| Formula | Symmetry | Case | Functional | Remark | Result |
|---|---|---|---|---|---|
| decomposition of adsorbed CC(O)CHC(CF2)O to adsorbed CHC(CF2)O and adsorbed CCO on the Cu(111) surface | - | - | harmonic transition-state theory on RPBE//rev-vdW-DF2 | a lower path, on which other bonds change too, may exist | log10(k_1/s⁻¹), forward step, T = 200 °C 4.9; log10(k_1/s⁻¹), forward step, T = 300 °C 6.4; log10(k_1/s⁻¹), forward step, T = 400 °C 7.5; base-10 logarithm of the per-site reverse rate constant in s⁻¹ at 300 °C and unit coverages 0.0 |
| gaseous BCl(NHMe) | - | name: chloro(methylamido)boron | ωB97M-V//ωB97X-D3(BJ) | not checked against measurements | AIE 6.47 eV |
| initially bare RuAl(110), after adsorbing 16.0 S per nm² | - | 1.00 nm² cell | r2SCAN+rVV10 | a rebuilt layer, which a real surface needn't reach; r2SCAN+rVV10's magnetism here may be an artefact | initial-state mean Bader charge of the surface aluminum atoms that go on to bond 1 added S 1.87 e; q_Al from Bader analysis, averaged over surface Al with 1 bonded added S, after modification 2.13 e; mean Al–Ru back-bond length before modification, for back bonds that stay intact, surface Al bonded to 1 of the added S 2.573 Å; mean bond distance from surface Al carrying 1 added S to its back-bonded Ru neighbours, intact bonds, after modification 2.564 Å |
| amorphous SiO2 with 4.1 OH per nm² | - | reaction O-H* + MoOCl4 → O-MoOCl3* + HCl at a full inhibitor layer of trimethoxy(propyl)silane (bound by Si(nPr)(OMe)3 + H* → SiC5H13O2* + CH4O; 2.8 per nm²), 1.45 nm² cell | r2SCAN+rVV10 | one patch of a glass that a learned potential made; the slab has a lower form | TS bond length of the reacting H–Cl pair 1.37 Å; TS bond length of the reacting Mo–O pair 2.13 Å; TS bond length of the reacting O–H pair 1.54 Å; TS bond length of the reacting Mo–Cl pair 2.60 Å |
| NiCl–NiSi(010) adsorption system (nickel/silicon surface termination, Miller indices in the b < a < c setting) | - | - | rev-vdW-DF2 | - | sum of net atomic Bader charges over the adsorbate -0.67 e; ΔWF on adsorption, 1.16 nm² per adsorbate 0.28 eV; harmonic ν_max of the adsorbate 337 cm⁻¹ |
| layer of F adatoms on the Al-terminated (110) face of gamma-phase TiAl | - | cell cross-section 1.37 nm^2 | optB88-vdW//rev-vdW-DF2 | not checked against measurements | mean reaction energy per adsorbate for forming the adlayer from F2(g), at 0.7 nm⁻² -4.25 eV; mean reaction energy per adsorbate for forming the adlayer from F2(g), at 11.0 nm⁻² -4.52 eV |
| zinc-blende Ge0.5Si0.5 | - | Li_Ge defect, Δμ_i = 0 for all elements, relative to the elemental phases | HSE | not checked against measurements | E_f(q = +1, E_F = E_VBM) 3.41 eV; E_f(q = 0, E_F = E_VBM) 3.45 eV; E_f(q = -2, E_F = E_VBM) 4.43 eV; E_f(q = -3, E_F = E_VBM) 5.47 eV |
| OH-terminated m-HfO2(-111) (terminal OH: 2.3 nm⁻², bridging OH: 2.3 nm⁻²) | - | surface O atom (bonded to 2 Hf, and to B of the adsorbate; 0.6 Å below the adsorbate-free surface's top heavy atom) beside intact adsorbed BCl3, areal coverage of 0.76 per square nanometer | r2SCAN on r2SCAN+rVV10 geometries | a bond of the surface opens | ground-state q_Bader(O) -1.50 e; net Bader charge of the core-ionized oxygen atom, core-hole charge included -0.89 e |
| intermediate of the gas-phase ligand exchange Pt(CH3)2(cod) + AlH3 → PtH(CH3)(cod) + AlH2(CH3) | - | singlet, with both the old and the new bonds; cod: 1,5-cyclooctadiene | r2SCAN-D4//ωB97X-D3(BJ) | not checked against measurements | enthalpy at 298 K with respect to the infinitely separated reactants -91.7 kJ/mol |
| cubic diamond (carbon) | - | N_i defect, charge 0, 1 unpaired e⁻, defect conc. 1E20/cm³ | HSE06 (partly with r2SCAN force constants) + T-matrix and Boltzmann transport | the same calculation in r2SCAN missed its lab check; leaves out scattering by the defect's spin or reorientation; from a small supercell, whose images affect the defect strongly | κ_L reduction at 300 K 63 %; increase in inverse thermal conductivity at 300 K 0.66 m K/kW |
| amorphous In-Zn oxide (In:Zn = 2:1) | - | O atom (bonded to 3 In and 1 Zn; to 2 In and 1 Zn without the defect; 2.97 Å from the defect) at an O vacancy holding one H (charge -1; as H on metal; the missing O was bonded to 3 In; nearest metals In at 1.5 Å, In at 2.1 Å, In at 2.4 Å, Zn at 2.4 Å and In at 3.6 Å) | r²SCAN | such values missed their lab check; a learned potential made the glass; it may ionize in a larger cell; metals trap two of the electrons, and in HSE06 such forms are almost never as stable as charge +1; includes a lasting rearrangement of the glass | C_Q(¹⁷O) -1.52 MHz; η (EFG) 0.55 |
| amorphous Al2O3 with 7.2 OH per nm² | - | reaction O-H* + MoCl5 → O-MoCl4* + HCl at a full inhibitor layer of methanethiol (bound by MeSH + OH* → CH3S* + H2O; 4.5 per nm²), 1.11 nm² cell, gas at 10 Pa | transition-state theory on optB88-vdW//r2SCAN+rVV10 | not checked against measurements; one patch of a glass that a learned potential made; the slab has a lower form; with estimated vibrations | log10 of the site-normalised net rate (s⁻¹) at 250 °C, parallel reactions not considered -8.0; log10 of the site-normalised net rate (s⁻¹) at 400 °C, parallel reactions not considered -6.7; log10 of the site-normalised net rate (s⁻¹) at 550 °C, parallel reactions not considered -5.9 |
| fcc Ir | Fm-3m | Si migration by the vacancy mechanism, path: the lowest for long-range travel, on Ir's site, paired with a vacancy of Ir | GGA-PBEsol | this method missed its lab check | migration volume (positive if pressure raises the barrier) 2.6 Å3; rate of change of the diffusion barrier with equibiaxial tensile strain in the (111) plane, lowest value over orientations -156 meV/%; strain derivative of the migration barrier for biaxial strain in the (111) plane (tensile positive), maximum over orientations -5 meV/%; minimum strain derivative of the migration barrier over orientations, uniaxial stress along [100] (tensile strain positive) -110 meV/%; largest (most positive) strain coefficient of the migration energy among orientations, under uniaxial tension along [100] 13 meV/% |
| CH3C adsorbed on Si/Ti-terminated Ti5Si3(0001) | - | cell cross-section 1.44 nm^2 | optB88-vdW//rev-vdW-DF2 | not checked against measurements; its magnetic state may differ from rev-vdW-DF2's | E_form per adsorbate (mean, 4.2 nm⁻², reference states CH4(g), H2(g)) 1.20 eV |
| 4H-SiC | P63mc | F on C's site next to a vacancy of C, 4H polytype, charge +2, spin 1/2, on the quasi-cubic site of C and the quasi-cubic site of C, about C1 symmetry, nucleus: Si with 2 C at 2.01 to 2.04 Å and 3 Si at 2.35 to 2.65 Å, 2.65 Å from the atom with the most spin | r2SCAN on HSE06 geometries | - | integrated spin magnetization in the atom's Voronoi volume 0.098 electrons |
| YSn2 | Cmcm | at the r2SCAN equilibrium geometry, lattice constants ordered c < a < b | LAK | - | specific Sharvin conductance, (001) plane 0.539 ×10¹⁵ S/m²; specific Sharvin conductance, (100) plane 0.447 ×10¹⁵ S/m²; specific Sharvin conductance, (010) plane 0.374 ×10¹⁵ S/m²; specific Sharvin conductance, (110) plane 0.443 ×10¹⁵ S/m²; specific Sharvin conductance, (101) plane 0.479 ×10¹⁵ S/m²; specific Sharvin conductance, (011) plane 0.539 ×10¹⁵ S/m² |
| wet-etch step in which HF in water breaks the Ge-S bond of the GeS2 cluster model GeH2(OH)-SGeH3 | - | 1 M etchant, 3 more waters treated explicitly, associative channel | ωB97M-V/C-PCM//B3LYP-D4 | this method missed its lab check | Gibbs energy change ΔG for forming the prereaction complex from the separated reactants at 25 °C 25.3 kJ/mol; first transition-state Gibbs energy referenced to infinitely separated reactants (germanium–fluorine bond formation and 2 hydrogen transfers, 25 °C) 60.0 kJ/mol; G(adduct intermediate) − G(separated reactants) at 25 °C 58.4 kJ/mol; Gibbs free energy of TS2 (Ge–S bond cleavage with H transfer) relative to the separated reactants at 25 °C 74.8 kJ/mol; G(product complex) − G(separated reactants) at 25 °C 37.7 kJ/mol |
| the aqueous cleavage of the Si-O bond of Si(NHSiH3)(OSiH3)(OH)-OSiH3 (a cluster model of silicon oxynitride) by acid hydrolysis with H3O⁺ | - | 3 further explicit waters, etchant at 1 mol/L, associative path | ωB97M-V/SMD//B3LYP-D4 | this method missed its lab check | Gibbs free energy of activation ΔG‡ at 25 °C for the greatest climb from the reactants or any previously reached minimum 55.3 kJ/mol; log10(k_Eyring/s⁻¹) per bond at 25 °C with 1 mol/L etchant 3.1; log_10 of the per-bond second-order Eyring rate constant (M⁻¹ s⁻¹) at 25 °C in the dilute limit 3.1 |
| Al(CH3)2F* dissociation to Al(CH3)2* + F* on the RhAl(110) surface exposing both Al and Rh | - | - | RPBE//rev-vdW-DF2 | the top lies below the separated reactants or products | activation energy (E_a) relative to the adsorbed reactant state 0.65 eV; apparent activation barrier, referenced to the gas-phase reactant -0.09 eV |
| bare Si(100), with buckled dimers (p(2×2)) | - | O atom (bonded to C; one of 4 alike) of intact adsorbed Cr(CO)6, coverage 0.85 per nm² | PBEsol ΔSCF on r2SCAN+rVV10 geometries | not checked against measurements; less sure, as electrons probably drifted into a level that the hole pulls down | E_B(O 1s) − E_B(O 1s, O bonded to C in Cr(CO)6 gas) -1.38 eV |
| hydrogen interstitial (H_i) in amorphous Ga-Zn oxide with Ga:Zn = 1:2 | - | in charge state +1, bonded as H–O(Zn)3 with O–Zn distances 1.99, 2.01, 2.03 Å, next O 1.84 Å from H | r²SCAN | a learned potential made the glass; this method's wavenumbers just missed their lab check | harmonic vibrational frequency of the O-H stretch 3329 cm⁻¹; R_O-H 0.985 Å; Bader charge of H 0.60 e |
| Ni at the (10-11)[1-210] symmetric tilt grain boundary in hcp Ru | - | substituting for Ru, 1.52 solute atoms per nm² | r²SCAN | - | nearest-neighbor Ni-Ru distance (shortest) 2.51 Å; Bader charge of the Ni solute -0.02 e; change in grain boundary normal expansion with respect to the clean boundary -0.03 Å |
| osmium | P6_3/mmc | O_i defect, energetically preferred site, O with 4 neighboring Os, referenced to O2 gas | PBEsol on rescaled r2SCAN geometries | the same calculation in r2SCAN missed its lab check on heats of solution | heat of solution without zero-point correction 2.53 eV; E_sol incl. r2SCAN ZPE 2.62 eV |
| amorphous In-Ga oxide (In:Ga = 1:2) | - | H atom (of a hydroxyl; nearest O at 0.980 and 1.88 Å; its O has In at 2.13 Å (which has 6 O), In at 2.17 Å (6 O)) at interstitial H (charge +1; as a hydroxyl; nearest metals Ga at 2.4 Å, In at 2.5 Å, Ga at 2.6 Å, In at 2.7 Å and Ga at 2.8 Å) | LAK on r2SCAN geometries | such values missed their lab check, which had only other elements; a learned potential made the glass | ²H quadrupole coupling constant C_Q 0.243 MHz; η (EFG) 0.08 |